Calculated properties

Compound, System, Theory, Remark, Segregation energy from a substitutional site in bulk IrAl (negative if bound) [eV]
Al-site P at the [1-10] symmetric tilt Σ3 (111) grain boundary in CsCl-type IrAl, "substituting on the most open Al site, one solute atom per 0.62 nm²", DFT-r2SCAN, not checked against measurements, -1.67